Relaxed structures from a DFT study of interstitial K at the 90° Shockley partial in Si (Fd-3m)

They can include metastable forms and reference structures, such as a clean host or a free molecule. Learned potentials proposed many of the starting structures, and made any amorphous part.

The defect in the dipole's cell (KSi576, charge -1), relaxed in r2SCAN:
577
Lattice="18.8433 -18.9121 -0.0004 21.0148 18.9121 -0.0003 0 0 15.3992" pbc="T T T"
Si 16.488 -12.981 0.025
Si 23.096 -12.992 0.042
Si 18.697 -12.196 0.028
Si 25.266 -12.153 0.04
Si 11.939 -9.847 0.019
Si 7.475 -6.665 0.043
Si 9.703 -5.793 0.04
Si 35.422 2.77 0.04
Si 30.777 3.393 0.025
Si 30.746 5.802 0.025
Si 26.253 6.628 -0.001
Si 32.975 6.67 0.028
Si 26.27 9.021 0.016
Si 28.501 9.848 0.025
Si 15.171 12.182 0.01
Si 21.759 12.201 0.025
Si 17.354 12.995 0.015
Si 23.975 12.986 0.039
Si 17.267 15.344 0.043
Si 21.027 -16.155 0.081
Si 16.607 -15.339 0.05
Si 9.69 -3.377 0.063
Si 31.813 -2.905 0.064
Si 5.074 -2.755 0.094
Si 38.044 -0.393 0.09
Si 35.826 0.421 0.079
Si 8.653 2.903 0.128
Si 4.356 3.568 0.092
Si 23.88 15.348 0.072
Si 19.445 16.153 0.057
Si 4.755 -0.397 0.241
Si 2.505 0.399 0.153
Si 31.449 -0.617 0.392
Si 9.089 0.623 0.528
Si 11.35 0.634 1.432
Si 29.292 -0.584 1.52
Si 15.707 -0.395 1.698
Si 24.566 0.398 1.699
Si 19.864 -3.56 1.842
Si 13.135 -3.473 1.825
Si 26.439 -3.534 1.848
Si 28.669 -2.833 1.84
Si 15.43 -2.742 1.827
Si 22.325 -0.417 1.827
Si 17.957 0.397 1.764
Si 18.277 2.743 1.826
Si 11.776 2.915 1.789
Si 20.519 3.543 1.844
Si 13.989 3.604 1.81
Si 14.054 5.944 1.85
Si 15.36 -12.192 1.946
Si 15.309 -9.827 1.919
Si 21.956 -9.84 1.923
Si 28.524 -9.778 1.881
Si 17.533 -9.055 1.915
Si 10.826 -9.022 1.948
Si 24.153 -9.026 1.916
Si 17.545 -6.696 1.879
Si 24.163 -6.682 1.893
Si 30.733 -6.742 1.887
Si 32.928 -5.966 1.945
Si 13.08 -5.853 1.877
Si 19.769 -5.915 1.88
Si 26.371 -5.883 1.876
Si 22.091 -2.768 1.864
Si 25.029 2.716 1.874
Si 32.082 2.712 1.939
Si 27.397 3.397 1.912
Si 27.39 5.805 1.928
Si 20.634 5.902 1.875
Si 29.634 6.634 1.948
Si 16.261 6.711 1.87
Si 22.872 6.685 1.891
Si 9.693 6.815 1.87
Si 22.904 9.049 1.919
Si 29.622 9.034 1.948
Si 16.282 9.057 1.901
Si 11.903 9.845 1.882
Si 25.138 9.829 1.933
Si 18.482 9.852 1.912
Si 18.447 12.206 1.942
Si 17.726 -16.141 1.991
Si 19.919 -15.348 1.999
Si 13.144 -12.984 1.952
Si 19.806 -12.992 1.961
Si 22.001 -12.194 1.96
Si 10.826 -6.621 1.953
Si 6.321 -5.895 1.973
Si 32.883 -3.636 1.989
Si 6.247 -3.521 2.009
Si 35.03 -2.767 1.974
Si 8.464 -2.652 2.023
Si 34.869 -0.399 2.022
Si 39.07 0.412 2.04
Si 5.451 2.769 2.029
Si 34.278 3.564 1.96
Si 7.575 3.668 2.04
Si 7.517 6.001 1.972
Si 25.112 12.203 1.96
Si 20.647 12.996 1.953
Si 20.55 15.353 1.985
Si 22.747 16.145 2.002
Si 1.449 -0.403 2.073
Si 32.691 0.401 2.061
Si 5.815 0.42 2.195
Si 8.09 -0.313 2.385
Si 12.357 -0.303 3.426
Si 14.644 0.408 3.602
Si 12.014 -2.647 3.743
Si 24.237 -0.828 3.694
Si 19.01 -0.391 3.703
Si 21.239 0.413 3.726
Si 29.606 0.385 3.746
Si 14.993 2.752 3.727
Si 10.776 3.766 3.739
Si 18.628 -9.863 3.847
Si 25.236 -9.807 3.848
Si 20.834 -9.084 3.844
Si 14.197 -9.022 3.843
Si 27.43 -9.015 3.807
Si 14.202 -6.651 3.807
Si 20.827 -6.744 3.811
Si 27.432 -6.686 3.801
Si 23.026 -5.974 3.813
Si 29.646 -5.969 3.806
Si 16.449 -5.895 3.8
Si 23.123 -3.645 3.782
Si 29.648 -3.644 3.803
Si 16.535 -3.535 3.759
Si 25.323 -2.87 3.779
Si 18.788 -2.751 3.764
Si 21.592 2.746 3.768
Si 28.786 2.717 3.81
Si 17.217 3.54 3.755
Si 23.875 3.522 3.775
Si 17.325 5.898 3.791
Si 23.982 5.886 3.809
Si 10.784 6.072 3.78
Si 26.242 6.646 3.822
Si 19.543 6.693 3.804
Si 13.001 6.754 3.779
Si 13.002 9.076 3.799
Si 19.574 9.052 3.834
Si 15.201 9.847 3.831
Si 21.792 9.841 3.846
Si 21.027 -16.152 3.935
Si 16.592 -15.348 3.913
Si 16.475 -12.993 3.882
Si 23.098 -12.986 3.893
Si 18.684 -12.215 3.882
Si 25.268 -12.143 3.89
Si 11.968 -9.806 3.872
Si 7.476 -6.665 3.893
Si 9.704 -5.793 3.891
Si 9.691 -3.377 3.913
Si 5.073 -2.754 3.946
Si 31.794 -2.794 3.886
K 26.797 0.44 3.853
Si 35.403 2.766 3.914
Si 30.98 3.536 3.886
Si 4.357 3.572 3.944
Si 30.827 5.9 3.873
Si 33.036 6.73 3.882
Si 26.267 9.033 3.851
Si 28.502 9.847 3.874
Si 15.171 12.182 3.868
Si 21.759 12.202 3.876
Si 17.351 13.003 3.871
Si 23.976 12.986 3.888
Si 23.88 15.348 3.924
Si 17.263 15.355 3.909
Si 19.442 16.159 3.917
Si 31.762 -0.417 4.002
Si 38.027 -0.388 3.977
Si 2.503 0.401 4.015
Si 35.8 0.418 3.994
Si 8.652 2.902 3.977
Si 4.753 -0.396 4.095
Si 9.089 0.623 4.378
Si 11.351 0.633 5.281
Si 15.708 -0.395 5.557
Si 17.958 0.393 5.634
Si 11.777 2.915 5.638
Si 28.523 -9.781 5.725
Si 30.733 -6.757 5.724
Si 17.54 -6.699 5.734
Si 24.149 -6.7 5.739
Si 13.079 -5.855 5.729
Si 19.764 -5.917 5.731
Si 26.354 -5.907 5.724
Si 19.856 -3.561 5.7
Si 26.414 -3.565 5.716
Si 13.135 -3.474 5.678
Si 28.631 -2.852 5.738
Si 22.079 -2.764 5.69
Si 15.43 -2.743 5.679
Si 22.192 -0.4 5.694
Si 24.384 0.401 5.712
Si 18.278 2.74 5.679
Si 24.983 2.715 5.688
Si 27.363 3.418 5.679
Si 20.519 3.541 5.699
Si 13.991 3.603 5.659
Si 27.372 5.816 5.721
Si 14.055 5.943 5.698
Si 20.634 5.9 5.727
Si 16.262 6.711 5.719
Si 22.872 6.683 5.735
Si 9.692 6.813 5.716
Si 11.905 9.834 5.72
Si 17.721 -16.145 5.85
Si 13.132 -13.001 5.817
Si 19.801 -12.998 5.815
Si 15.35 -12.202 5.807
Si 21.996 -12.201 5.814
Si 15.304 -9.835 5.775
Si 21.949 -9.849 5.775
Si 17.529 -9.059 5.769
Si 10.823 -9.027 5.8
Si 24.145 -9.04 5.774
Si 10.825 -6.624 5.806
Si 6.321 -5.896 5.823
Si 32.909 -5.934 5.78
Si 32.847 -3.591 5.815
Si 35.003 -2.749 5.833
Si 34.25 3.543 5.848
Si 7.516 6 5.821
Si 29.627 6.624 5.79
Si 22.905 9.048 5.765
Si 29.619 9.027 5.799
Si 16.282 9.057 5.752
Si 25.138 9.828 5.777
Si 18.482 9.853 5.762
Si 18.445 12.208 5.794
Si 25.112 12.202 5.808
Si 20.646 12.996 5.805
Si 20.547 15.353 5.841
Si 19.914 -15.352 5.854
Si 6.248 -3.522 5.859
Si 8.466 -2.652 5.874
Si 29.181 -0.585 5.925
Si 1.442 -0.405 5.935
Si 34.736 -0.389 5.925
Si 39.059 0.408 5.918
Si 32.049 2.689 5.858
Si 5.45 2.768 5.88
Si 7.575 3.668 5.889
Si 22.744 16.144 5.855
Si 5.815 0.419 6.046
Si 32.491 0.349 6.063
Si 8.091 -0.313 6.235
Si 12.358 -0.302 7.278
Si 27.77 0.345 7.509
Si 14.644 0.409 7.458
Si 27.403 -6.735 7.646
Si 29.62 -3.777 7.643
Si 16.522 -3.548 7.614
Si 23.144 -3.546 7.626
Si 18.775 -2.764 7.623
Si 25.36 -2.761 7.629
Si 12.015 -2.647 7.594
Si 18.976 -0.408 7.592
Si 25.549 -0.409 7.556
Si 21.196 0.398 7.638
Si 21.597 2.739 7.621
Si 14.993 2.753 7.578
Si 17.216 3.541 7.606
Si 23.877 3.524 7.624
Si 10.778 3.767 7.588
Si 17.325 5.898 7.64
Si 10.785 6.073 7.628
Si 13.003 6.754 7.626
Si 13.002 9.076 7.645
Si 16.477 -12.991 7.737
Si 23.092 -12.998 7.745
Si 18.688 -12.205 7.735
Si 25.262 -12.162 7.742
Si 11.931 -9.861 7.724
Si 18.641 -9.847 7.699
Si 25.224 -9.832 7.701
Si 14.168 -9.057 7.695
Si 20.852 -9.056 7.695
Si 27.416 -9.051 7.656
Si 7.476 -6.667 7.743
Si 14.185 -6.676 7.66
Si 20.864 -6.7 7.66
Si 29.625 -6.071 7.653
Si 16.434 -5.911 7.654
Si 23.074 -5.898 7.657
Si 9.703 -5.794 7.742
Si 31.729 -2.843 7.734
Si 28.373 2.646 7.664
Si 30.733 3.356 7.735
Si 30.725 5.775 7.726
Si 23.979 5.888 7.654
Si 26.244 6.638 7.657
Si 19.543 6.695 7.654
Si 32.958 6.651 7.733
Si 26.266 9.027 7.692
Si 19.574 9.054 7.683
Si 21.793 9.839 7.694
Si 28.5 9.845 7.724
Si 15.195 9.862 7.674
Si 15.158 12.203 7.705
Si 21.76 12.2 7.725
Si 17.343 13.008 7.72
Si 23.976 12.985 7.737
Si 21.024 -16.159 7.788
Si 16.589 -15.349 7.772
Si 9.692 -3.377 7.764
Si 5.074 -2.756 7.796
Si 31.124 -0.569 7.82
Si 37.978 -0.396 7.84
Si 35.402 2.758 7.78
Si 8.653 2.904 7.825
Si 4.353 3.563 7.795
Si 23.881 15.347 7.774
Si 17.247 15.359 7.757
Si 19.429 16.156 7.768
Si 4.754 -0.398 7.947
Si 2.502 0.396 7.871
Si 35.731 0.402 7.872
Si 9.091 0.625 8.225
Si 11.348 0.637 9.13
Si 28.938 -0.578 9.279
Si 15.696 -0.394 9.421
Si 26.398 -3.595 9.55
Si 13.132 -3.478 9.529
Si 28.601 -2.882 9.525
Si 15.426 -2.744 9.533
Si 22.314 -0.391 9.53
Si 17.942 0.396 9.506
Si 24.554 0.403 9.505
Si 18.277 2.743 9.531
Si 11.777 2.918 9.488
Si 20.522 3.543 9.549
Si 13.991 3.607 9.51
Si 14.055 5.946 9.548
Si 15.294 -9.849 9.623
Si 21.947 -9.85 9.625
Si 28.522 -9.791 9.577
Si 17.524 -9.062 9.618
Si 10.815 -9.035 9.649
Si 24.139 -9.042 9.619
Si 30.733 -6.788 9.577
Si 17.546 -6.699 9.583
Si 24.145 -6.7 9.587
Si 13.075 -5.859 9.58
Si 19.776 -5.908 9.582
Si 26.347 -5.93 9.57
Si 32.899 -5.938 9.629
Si 19.867 -3.549 9.553
Si 22.097 -2.745 9.557
Si 24.952 2.738 9.562
Si 27.255 3.488 9.576
Si 20.634 5.902 9.577
Si 27.337 5.858 9.603
Si 29.602 6.612 9.645
Si 16.261 6.715 9.566
Si 22.872 6.683 9.586
Si 9.692 6.805 9.567
Si 22.905 9.047 9.615
Si 29.613 9.018 9.649
Si 16.28 9.061 9.593
Si 11.907 9.812 9.577
Si 25.139 9.824 9.624
Si 18.481 9.854 9.61
Si 18.442 12.208 9.64
Si 17.722 -16.149 9.7
Si 19.914 -15.354 9.705
Si 13.098 -13.036 9.66
Si 19.801 -12.999 9.665
Si 15.324 -12.22 9.652
Si 21.995 -12.202 9.663
Si 10.822 -6.63 9.655
Si 6.321 -5.897 9.672
Si 32.828 -3.595 9.66
Si 6.25 -3.524 9.708
Si 8.466 -2.653 9.722
Si 34.979 -2.745 9.677
Si 31.954 2.629 9.673
Si 5.454 2.765 9.728
Si 34.18 3.502 9.679
Si 7.577 3.664 9.739
Si 7.517 5.994 9.672
Si 25.114 12.198 9.655
Si 20.645 12.994 9.653
Si 20.544 15.35 9.687
Si 22.743 16.139 9.705
Si 1.432 -0.41 9.785
Si 34.567 -0.402 9.765
Si 32.213 0.252 9.793
Si 39.041 0.402 9.763
Si 5.825 0.418 9.893
Si 8.097 -0.314 10.082
Si 12.343 -0.301 11.127
Si 27.932 0.303 11.24
Si 14.622 0.413 11.309
Si 12.009 -2.647 11.443
Si 19.039 -0.401 11.429
Si 25.661 -0.398 11.39
Si 14.992 2.756 11.429
Si 10.777 3.765 11.439
Si 18.64 -9.847 11.547
Si 25.227 -9.823 11.548
Si 14.168 -9.056 11.543
Si 20.853 -9.053 11.544
Si 27.421 -9.045 11.505
Si 14.19 -6.674 11.508
Si 20.872 -6.695 11.512
Si 27.413 -6.727 11.495
Si 29.631 -6.047 11.487
Si 16.441 -5.907 11.503
Si 23.084 -5.892 11.51
Si 29.625 -3.744 11.454
Si 16.53 -3.543 11.464
Si 23.173 -3.537 11.483
Si 18.787 -2.755 11.475
Si 25.39 -2.747 11.468
Si 21.292 0.4 11.465
Si 28.381 2.637 11.48
Si 21.597 2.75 11.481
Si 17.218 3.545 11.459
Si 23.861 3.539 11.491
Si 17.325 5.903 11.489
Si 23.972 5.9 11.516
Si 10.784 6.071 11.481
Si 13.002 6.749 11.481
Si 19.545 6.695 11.506
Si 26.227 6.67 11.53
Si 13.003 9.069 11.503
Si 19.575 9.052 11.532
Si 21.795 9.835 11.545
Si 15.197 9.852 11.52
Si 15.16 12.188 11.545
Si 21.034 -16.157 11.632
Si 16.57 -15.356 11.609
Si 16.468 -12.996 11.58
Si 23.097 -12.993 11.592
Si 18.682 -12.207 11.581
Si 25.265 -12.155 11.59
Si 11.931 -9.861 11.571
Si 7.475 -6.668 11.593
Si 9.701 -5.795 11.59
Si 9.689 -3.379 11.613
Si 31.755 -2.872 11.618
Si 5.076 -2.758 11.643
Si 35.373 2.749 11.606
Si 30.731 3.354 11.576
Si 4.361 3.567 11.642
Si 30.725 5.774 11.576
Si 32.955 6.65 11.579
Si 26.258 9.046 11.555
Si 28.498 9.845 11.574
Si 21.762 12.196 11.573
Si 17.34 13.007 11.565
Si 23.979 12.976 11.587
Si 23.884 15.339 11.621
Si 17.243 15.359 11.593
Si 19.425 16.156 11.611
Si 37.942 -0.399 11.672
Si 2.52 0.399 11.703
Si 35.666 0.388 11.679
Si 8.652 2.901 11.677
Si 4.764 -0.399 11.789
Si 31.269 -0.59 11.902
Si 9.087 0.623 12.078
Si 29.054 -0.608 13.042
Si 11.343 0.636 12.984
Si 15.699 -0.393 13.249
Si 17.95 0.397 13.327
Si 24.646 0.397 13.349
Si 11.776 2.916 13.339
Si 28.521 -9.786 13.429
Si 30.729 -6.768 13.425
Si 17.552 -6.694 13.432
Si 24.158 -6.689 13.439
Si 13.075 -5.857 13.426
Si 19.783 -5.903 13.433
Si 26.363 -5.917 13.419
Si 26.422 -3.579 13.394
Si 13.132 -3.476 13.375
Si 19.879 -3.544 13.403
Si 28.641 -2.891 13.369
Si 15.425 -2.742 13.378
Si 22.113 -2.739 13.406
Si 22.377 -0.39 13.381
Si 18.28 2.743 13.384
Si 24.976 2.737 13.409
Si 20.527 3.54 13.415
Si 27.28 3.475 13.412
Si 13.988 3.607 13.362
Si 27.348 5.85 13.448
Si 14.054 5.947 13.403
Si 20.634 5.9 13.432
Si 16.26 6.716 13.417
Si 22.873 6.683 13.449
Si 9.692 6.809 13.419
Si 16.28 9.061 13.445
Si 11.903 9.827 13.426
Si 17.73 -16.145 13.531
Si 19.92 -15.349 13.544
Si 13.109 -13.02 13.505
Si 19.806 -12.994 13.508
Si 15.334 -12.211 13.499
Si 21.999 -12.197 13.51
Si 15.3 -9.841 13.471
Si 21.953 -9.843 13.473
Si 17.53 -9.056 13.466
Si 10.817 -9.032 13.496
Si 24.146 -9.033 13.468
Si 10.822 -6.628 13.502
Si 32.917 -5.976 13.483
Si 6.32 -5.897 13.523
Si 32.865 -3.648 13.516
Si 35 -2.762 13.532
Si 31.983 2.656 13.522
Si 34.206 3.521 13.522
Si 7.517 5.997 13.521
Si 29.608 6.619 13.493
Si 22.904 9.047 13.472
Si 29.615 9.023 13.498
Si 25.14 9.823 13.492
Si 18.482 9.853 13.457
Si 18.446 12.205 13.483
Si 25.113 12.197 13.515
Si 20.647 12.993 13.499
Si 20.549 15.348 13.527
Si 22.747 16.14 13.546
Si 6.248 -3.523 13.558
Si 8.464 -2.653 13.572
Si 1.452 -0.408 13.607
Si 34.642 -0.412 13.646
Si 39.073 0.409 13.563
Si 5.453 2.766 13.579
Si 7.577 3.665 13.589
Si 5.819 0.418 13.743
Si 32.349 0.307 13.763
Si 8.092 -0.314 13.935
Si 12.352 -0.302 14.974
Si 28.109 0.312 15.104
Si 19.018 -0.405 15.247
Si 25.781 -0.399 15.233
Si 14.637 0.41 15.151
Si 29.638 -6.024 15.345
Si 16.439 -5.905 15.348
Si 29.651 -3.715 15.323
Si 16.528 -3.542 15.308
Si 23.178 -3.527 15.337
Si 18.781 -2.757 15.316
Si 25.408 -2.736 15.312
Si 12.012 -2.646 15.291
Si 21.262 0.383 15.28
Si 21.617 2.731 15.335
Si 28.444 2.656 15.314
Si 14.99 2.753 15.277
Si 17.212 3.545 15.305
Si 10.777 3.768 15.29
Si 17.323 5.903 15.339
Si 10.784 6.074 15.332
Si 13 6.76 15.333
Si 18.649 -9.838 15.395
Si 25.232 -9.82 15.396
Si 14.175 -9.047 15.39
Si 20.861 -9.046 15.392
Si 27.425 -9.033 15.357
Si 14.19 -6.668 15.354
Si 20.88 -6.689 15.362
Si 27.418 -6.711 15.352
Si 23.094 -5.882 15.362
Si 23.897 3.519 15.351
Si 23.986 5.884 15.372
Si 19.541 6.698 15.354
Si 12.999 9.084 15.355
Si 19.573 9.056 15.382
Si 15.201 9.848 15.378
Si 21.792 9.841 15.397
